When In₁₅IrV₁₅SbO₆₄ in P1, #1 is calculated with hybrid DFT (HSE06), the calculated band gap including spin-orbit coupling is 1.66 eV.